First-principles data

As4Se3S3, free-standing 2D crystal, uniaxially strained by +2% along a shortest lattice vector / PBEsol / lateral strain ε_lat (in-plane) -0.464 %
tetragonal MoP [I41md] / LDA / mass density 7.508 g/cm³ / mean distance to the closest neighbouring atom 2.428 Å / a-axis length 3.182 Å / c lattice constant 11.09 Å / ⟨d⟩ from the Mo site to its 6 NNs 2.435 Å [experiment: MoP (P-6m2): density 7.34 g/cm³]
rhombohedral SnGe2N4 [R3m], under +3.6% shear between [1-100] and [11-20] / HSE06@PBE / calculated minimum direct band gap 2.062 eV
In2AlNSb2 [C2/m] / PBEsol / DOS within ~0.4 eV of EF 0.361 states/eV per atom
orthorhombic SnSi3CGe3 [Pmm2], (001) in-plane biaxial strain of -2.4% / PBEsol / calculated band-gap energy 0.00 eV
cubic SnSi2 [Fm-3m] / LDA / DOS within ~0.2 eV of EF 0.619 states/eV per atom / mean magnitude of the group velocity on the Fermi surface 10.29 10⁵ m/s
rock-salt HfB / SevenNet-l3i5 (machine-learned potential) / volume per atom 14.1 Å³ per atom
cubic NaMgNdHg [F-43m] / r2SCAN (remark: not the ground state) / volume per atom 27.7 Å³ per atom
tetragonal LaC2, uniaxial [001] strain of -0.8% / WC (remark: without LO-TO splitting) / ω_max(Γ) 1651 cm⁻¹
Al4Se3S [P3m1] / PET-OMAD-S+D3(BJ) (machine-learned potential) / volume per atom 22.5 Å³ per atom
Cs2SrSnCl6 [P4/mmm] / PET-OMAD-S (machine-learned potential) / B0 23 GPa
tetragonal K2IBr [P4/mmm] / PBE+D3 / volume per atom 37.1 Å³ per atom
trigonal NaAgCl2 [P-3m1], (0001) in-plane biaxial strain of -0.75% / GLLB-SC / harmonic average of the effective mass of holes over crystal directions 1.386 m0
MoCoSi [P-62m] / WC / calculated band-gap energy 0.00 eV
monoclinic WRuSi4 [C2/m] / PET-MAD-S 1.6 (machine-learned potential) (remark: without LO-TO splitting) / ω_max(Γ) 433 cm⁻¹
rhombohedral GeSi4 [R3m], under +2.25% shear between [11-20] and [1-100] / PBEsol (remark: doubtful: the gap is so narrow that the bands may be inverted) / average electron effective mass 0.28 m0